Computed values

Crystal  Case  Method  Remark  Quadrupole coupling C_Q of ⁶⁷Zn [MHz]  Field-gradient asymmetry η
amorphous InGaZnO4  Zn atom (with a share of the trapped electrons; neighbours O at 1.96, 2.00 and 2.18 Å; nearest metal Zn at 2.55 Å; 4.4 Å from the defect) at an O vacancy holding one H (charge -1; as H on metal; the missing O was bonded to 1 In, 2 Ga and 1 Zn; nearest metals Ga at 1.8 Å, Ga at 2.1 Å, In at 2.3 Å, Zn at 2.4 Å and In at 3.7 Å)  HSE06 on r2SCAN geometries  such values missed their lab check; a learned potential made the glass; metals trap two of the electrons, and in HSE06 such forms are almost never as stable as charge +1  -19.8  0.67